Simulation summary

| Formula | Space group | Case | Theory | Remark | Result |
|---|---|---|---|---|---|
| a free-standing (111) film of 5 cation layers cut from polar orthorhombic (Pca21) HfO2 | - | polar axis c, with 1 HCl taken up on each face per 45 Å² cell | r2SCAN+rVV10 | not checked against measurements; includes the effect of the field from its faces' net charge | half the slab's total excess 2D stress along the 7.11 Å lattice vector (tensile positive) 1.65 N/m; excess in-plane normal force per unit width per face perpendicular to the 7.11 Å cell edge (positive in tension) 1.95 N/m; magnitude of the excess shear force per unit length per face along the 7.11 Å cell edge 0.12 N/m |
| initially bare InP(110), after adsorbing 16.3 Cl per nm² | - | removal of one surface atom as InCl3(g), 1.47 nm² cell | rev-vdW-DF2//r2SCAN+rVV10 | not checked against measurements; a rebuilt layer, which a real surface needn't reach; an upper bound | energy cost of removal at the easiest site found, with any ligands abstracted from the surface 1.56 eV |
| elementary step SiH3I* → SiH2I* + H* on the Ni-terminated (100) surface of δ-Ni2Si (axes b < a < c) | - | - | harmonic transition-state theory on RPBE//rev-vdW-DF2 | it probably has a faster way to split | log10 of the rate constant of the forward reaction in s⁻¹ at 200 °C 13.0; log10 of the rate constant of the forward reaction in s⁻¹ at 300 °C 13.0; log10 of the rate constant of the forward reaction in s⁻¹ at 400 °C 13.0; log₁₀ of the surface reaction probability per collision from the gas phase at 300 °C 0.0 |
| the reaction MoOI4* → MoI4* + O* on Si-terminated tetragonal MoSi2(112) | - | - | rev-vdW-DF2 | this method puts whole depositions too far uphill; the surface itself rearranges | energy of reaction with all species adsorbed separately -0.19 eV |
| a-In–Ga–Zn–O with cation ratio In:Ga:Zn = 4:2:3 | - | O atom (neighbours In at 2.10 Å (which has 5 O), In at 2.15 Å (5 O), In at 2.21 Å (5 O), In at 2.52 Å (6 O); 2.56 Å from the defect) at an O vacancy (charge 0; the missing O was bonded to 3 In; nearest metals In at 1.5 Å, In at 2.1 Å, In at 2.5 Å, Zn at 2.8 Å and Zn at 3.3 Å) | r²SCAN | such values missed their lab check; a learned potential made the glass | ¹⁷O NMR quadrupolar coupling parameter C_Q -2.60 MHz; electric-field-gradient (EFG) asymmetry η 0.85 |
| CuAl | C2/m | (001) facet, outer planes as cut: Cu/Cu/Al/Al at depths of 0.0/0.1/1.3/1.5 Å, axes: 12.1 × 4.1 × 6.9 Å | RPBE//rev-vdW-DF2 | not checked against measurements | specific surface energy (at mid-range chemical potentials) 1.37 J m-2 |
| amorphous InGaZnO4 of low density (5.53 g/cm³) | - | O atom (neighbours Ga at 1.81 Å (which has 3 O), Zn at 1.89 Å (4 O), Zn at 1.97 Å (5 O); 2.59 Å from the defect) at an O vacancy (charge +1; the missing O was bonded to 1 In, 1 Ga and 1 Zn; nearest metals Ga at 1.9 Å, In at 2.1 Å, Zn at 2.7 Å, Zn at 2.8 Å and Zn at 3.4 Å) | HSE06 on r2SCAN geometries | a learned potential made the glass; it may ionize in a larger cell; this form is never the stable one in HSE06 | s contribution to the local spin moment in the PAW sphere 0.008 electrons; α minus β p-electron population in the atom's PAW sphere 0.049 electrons |
| aqueous conversion of [Cu(C4H3O6)(H2O)3]⁻ (square pyramidal, doublet, ligand bound by 1 alcohol O and 1 carboxyl O, protonated at alcohol O) to [Cu(C4H4O6)(OH)(H2O)]⁻ (square pyramidal, doublet, ligand bound by 1 alcohol OH and 2 carboxyl O, protonated at alcohol O and coordinated alcohol O) | - | balanced by liquid water; ligand, in any protonation state: L-tartrate | ωB97M-V/SMD//B3LYP-D4 with 12 explicit outer waters and a learned potential's vibrations | not checked against measurements; unsure by about 10 kJ/mol | standard Gibbs energy difference (products − reactants) at 25 °C 20.0 kJ mol⁻¹ |
| ZnO (zinc monoxide) | P63mc | Cd_Zn at the (0001) I1 stacking fault, charge state 0 | r²SCAN | - | net atomic charge of Cd from Bader analysis, site nearest the fault plane 1.21 e; shortest interatomic distance from Cd at the site adjacent to the fault plane (closest site) 2.161 angstrom; Q_Bader(Cd), far from the fault 1.22 e; d_NN(Cd) far from the fault 2.16 angstrom; relaxation volume far from the fault 7.5 Å^3 |
| isolated neutral Nb–Ir diatomic system | - | lowest-energy state found, with respect to the isolated atoms | scalar-relativistic LDA | not checked against measurements; lacks spin-orbit coupling, which matters here | V(r = 1.8 Å) -5.732 eV; V(r = 2 Å) -7.710 eV |
| (001)-oriented SnF4 surface | - | reaction Sn* + pyridine(g) → Sn(py)* (py = pyridine) at a top Sn atom (originally bonded to 6 F), lateral cell area of 1.65 nm² | ωB97M-V//r2SCAN+rVV10 | not checked against measurements | ligand-uptake reaction energy -1.86 eV |
| gas-phase reaction ZnMe(OSiMe3) → ZnMe + OSiMe3 | - | - | PBE0-D3(BJ) | - | Zn-O bond distance to the departing ligand in the reactant complex 1.755 angstrom; total bond order to the leaving ligand (Wiberg-Mayer analysis) 0.38; relaxed force constant of the breaking bond 358 N/m; net Bader charge on the leaving group in the reactant -0.67 e; electronic dissociation energy to unrelaxed fragments 449 kJ mol⁻¹ |
| fluorinated β-Ga2O3(010), with 11.6 F per nm² | - | reaction Ga(acnac)* + F* + Hacnac(g) → Ga(acnac)2* + HF(g) (acnac = 4-iminopent-2-en-2-olate) at a top Ga atom (originally bonded to 3 F and 2 O), 1.37 nm² cell | r2SCAN+rVV10 | not checked against measurements; a state may be metastable; the surface is metastable, as it has a lower form | ligand-uptake reaction energy -0.34 eV |
| β-Si3N4(0001) (NH2: 6.0 nm⁻², NH: 6.0 nm⁻²) | - | gain peak (mostly the scissor of NH2 bonded to two Si) in the infrared difference spectrum (after less before, reacting groups only, field normal to the surface, 20 cm-1 line width) of the step N-H* + MoCl5 → N-MoCl4* + HCl, lateral cell size 1.5 nm² | r2SCAN+rVV10 | such values missed their lab check in r2SCAN+rVV10; the product may have lower forms | ω_harm 1587 cm-1 |
| Ru(0001), with a quarter layer of O in hcp hollows (2×2) | - | reaction RuCp2 → C10H9Ru* + H* (dissociative adsorption), 1.01 nm² cell | r2SCAN+rVV10 | - | Bader charge on the reacting Ru atom in the transition state 0.26 e; Bader charge on the reacting O atom in the transition state -0.94 e; Bader charge on the reacting C atom in the transition state -0.28 e; Bader charge on the reacting H atom in the transition state -0.04 e |
| Y/Ta-codoped HfO2 in the antipolar Pbca phase, 6.25 cation% Y and 6.25 cation% Ta | - | fully relaxed, single Hf28Y2Ta2O64 SQS | PBEsol | not checked against measurements | smallest pseudocubic lattice constant 5.003 angstrom; b_pc (a_pc ≤ b_pc ≤ c_pc) 5.057 angstrom; max(a_pc, b_pc, c_pc) 5.223 angstrom |
| an extra Sb atom in organosilicate glass (SiCOH) with CH2 as a quarter of its bridges | - | charge +2, mean over cells' lowest sites | r²SCAN | the glass is a bond-switching model | net Bader charge of Sb 1.31 e; spin moment of the whole cell (N↑ − N↓) 1 μ_B |
| an isolated pair of neutral Mg and Ta atoms | - | lowest electronic state found, the interaction energy over the bare nuclei's repulsion | scalar-relativistic r2SCAN | not checked against measurements; lacks spin-orbit coupling, which matters here | screening function of the repulsive pair potential at 0.9 Å 0.0115; screening function of the repulsive pair potential at 1 Å 0.00849; screening function of the repulsive pair potential at 1.1 Å 0.00618; screening function of the repulsive pair potential at 1.2 Å 0.00448; screening function of the repulsive pair potential at 1.3 Å 0.00327; screening function of the repulsive pair potential at 1.4 Å 0.00240 |
| H interstitial in amorphous In-Ga-O (In:Ga = 1:1) | - | charge state +1, OH group bound to Ga (1.95 Å) and In (2.16 Å) through O, H···O distance to the next O 1.79 Å | r²SCAN | a learned potential made the glass; this method's wavenumbers just missed their lab check | harmonic O–H bond-stretching wavenumber 3507 cm-1; O–H bond length 0.975 angstrom; H Bader charge 0.60 e |
| solid Ga(C9H21Sb)(tBu)3 (C9H21Sb has SMILES C[CH](C)[Sb]([CH](C)C)[CH](C)C) | - | crystalline molecular solid, P21/c symmetry, primitive-cell Z = 4 | r2SCAN+rVV10//rev-vdW-DF2 | the same calculation in rev-vdW-DF2 missed its lab check on differences between like compounds | static energy of sublimation ΔE_sub, phonons and molecular vibrations excluded 139.3 kJ mol⁻¹; molar enthalpy of sublimation at T = 298 K, taken as the electronic sublimation energy minus 2RT 134.3 kJ mol⁻¹ |
| alpha-quartz silicon(IV) oxide | - | complex formed by aluminum incorporated on the silicon sublattice and an oxygen vacancy defect, charge 0, spin 1/2, about C1 symmetry, nucleus: O with 2 Si at 1.60 to 1.62 Å, 1.6 Å from the atom with the most spin, the lower in isotropic coupling's size of 2 such | PBEsol on HSE06 geometries | this charge is never the stable one | isotropic hyperfine interaction with the oxygen-17 nucleus -34.7 MHz; axial component of the ¹⁷O hyperfine tensor, (A∥ − A_iso)/2 -12.0 MHz; ¹⁷O NQCC -5.08 MHz; spin-up minus spin-down electron count in the atom's Voronoi cell 0.074 electrons |
| a-In–Ga–Zn–O with cation ratio In:Ga:Zn = 2:2:1 | - | Zn atom (bonded to 5 O; 2.79 Å from the defect) at interstitial H (charge +1; as a hydroxyl; nearest metals Zn at 2.4 Å, In at 2.6 Å, In at 2.7 Å, Zn at 2.8 Å and Ga at 2.9 Å) | HSE06 on r2SCAN geometries | such values missed their lab check; a learned potential made the glass | ⁶⁷Zn quadrupole coupling C_Q (eQV_zz/h) -14.5 MHz |
| an N vacancy near the interface of Si3N4 on Si(111) | - | 2.2 Å into the amorphous Si3N4 from interface 2, at a site bonded to 3 Si | r²SCAN | one site in one model; a metastable level in HSE06; the same calculation in HSE06 missed its lab check | trap energy E_T − E_V for the +1/0 transition, referenced to the Si valence band 0.65 eV |
| otherwise uncovered (10-10) surface of Al0.25Ga0.75N | - | reaction H* + H* → H2(g) (recombinative desorption) at two bonded surface atoms (Ga-H and N-H), 1.29 nm² slab cell | rev-vdW-DF2//r2SCAN+rVV10 | r2SCAN+rVV10 missed its lab check on barriers; one random arrangement of the alloy | activation barrier 2.41 eV; E_b,rev referenced to the adsorbed products 0.74 eV |
| reaction Mo(N(CH3)2)4* → Mo(N(CH3)2)3* + N(CH3)2* on Mo(321) | - | - | harmonic transition-state theory on RPBE//rev-vdW-DF2 | no saddle, as the path falls straight to the products | log10 of the rate constant of the forward reaction in s⁻¹ at 200 °C 11.1; log10 of the rate constant of the forward reaction in s⁻¹ at 300 °C 11.4; log10 of the rate constant of the forward reaction in s⁻¹ at 400 °C 11.5; log10 of the reverse rate constant in s⁻¹ at 300 °C, per site at unit coverages -10.1; log₁₀ of the surface reaction probability per collision from the gas phase at 300 °C -2.5 |
| a-In–Ga–Zn–O with cation ratio In:Ga:Zn = 2:1:2 | - | In atom (bonded to 5 O; 3.78 Å from the defect) at interstitial H (charge +1; as a hydroxyl; nearest metals In at 2.5 Å, In at 2.7 Å, In at 2.8 Å, Zn at 2.8 Å and In at 2.9 Å) | LAK on r2SCAN geometries | such values missed their lab check, which had only other elements; a learned potential made the glass; includes a lasting rearrangement of the glass; the sign means little, as η is near 1 | ¹¹⁵In nuclear quadrupole coupling constant (C_Q) 222 MHz |
| electron-induced heterolysis LaCl2(NCO) → LaCl2⁺ + NCO⁻ in the gas phase | - | - | r2SCAN-D4//ωB97X-D3(BJ) | not checked against measurements | thermochemical threshold at 0 K 7.66 eV |
| one titanium atom on an unsupported 1H-phase MoS2 monolayer with one sulfur vacancy on the upper side | - | adsorption site on approach from below | r2SCAN+rVV10 | - | net Bader charge of Ti 1.32 e; Ti magnetic moment (Hirshfeld) 1.82 μ_B; spin moment of the whole cell (N↑ − N↓) 4 μ_B; shortest titanium–sulfur distance 2.38 angstrom; shortest titanium–molybdenum distance 2.98 angstrom |
| gaseous Ag(NH3) | - | name: amminesilver | ωB97M-V//ωB97X-D3(BJ) | - | energy of the relaxed cation relative to the cation at the neutral geometry -0.19 eV; negative of the anion's reorganization energy from the neutral geometry (anion fragments into a loose complex) -0.62 eV |
| Si-terminated fluorite CoSi2(111) / 7 atomic planes of N-terminated rock-salt TaN(111) / Si-terminated fluorite CoSi2(111) junction | - | stack listed bottom to top, 9:13:9 surface unit cells, maximum strain 0.4%, twist between close-packed rows of successive crystals 14° then 14°, leads aligned | RPBE | the same calculation in r2SCAN missed its lab check; an idealized interface | interfacial work of adhesion, TaN to upper CoSi2 0.32 J m-2 |
| Cu substituting for Co at the coincidence interface of B20 CoSi(001) with Ti-terminated TiN(111) | - | interfacial solute density of one atom per 1.15 nm², 6:15 surface cells in coincidence at 0°, TiN side strained by 1.5% and -2.4% | PBEsol | not checked against measurements; an idealized interface, with no sites tried inside the TiN; the interface was relaxed in a higher electronic state | lowest segregation energy, referenced to a substitutional site in bulk CoSi (negative values favour segregation) -0.59 eV |
| O at the coincidence-site interface joining W(001) to TiN(001) | - | lowest-energy site, one solute atom per 0.80 nm², 8:9 surface unit cell match, twist angle 45°, TiN strain -0.2% and -0.2% | r²SCAN | an idealized interface, with no sites tried inside the TiN | smallest O-W spacing around the O solute 2.08 angstrom; smallest O-Ti spacing around the O solute 2.11 angstrom; smallest O-N spacing around the O solute 2.59 angstrom; q_Bader of the O solute -1.24 e; volume of the Voronoi polyhedron around the O solute 13.7 Å^3 |